crystal; space group; method; net spin moment [μ_B/atom]
Rh2TaZn; I4/mmm; r²SCAN; 0.00
C2LiNbSc2; P63/mmc; r²SCAN; 0.14
YCoNi2; R-3m; r²SCAN; 0.50
AcO6Ra2Sb; R-3; HSE; 0.00
BrF3Pb2; P-3m1; optB86b-vdW; 0.00
Ge3SbTe5Tl; R3m; HSEsol; 0.00
MoO6Sr2Ta; C2/m; r²SCAN; 0.00
Ca2CoOsSi2; P-4m2; r²SCAN; 0.00
SrCd2As2; I4/mmm; r²SCAN; 0.00
Sr3PbN; Pm-3m; r²SCAN; 0.00
Ni2TeSe; P-6m2; r²SCAN; 0.00
AlFe2O4 spinel; Fd-3m; GGA-PBE; 1.29
hexagonal CsAlF4; P-62m; HSE; 0.00
MnSeO3; Pnma; r²SCAN+rVV10; 0.00
AsCd3I3; Pm; r²SCAN; 0.00
BaPb2Th; Fm-3m; r²SCAN+rVV10; 0.00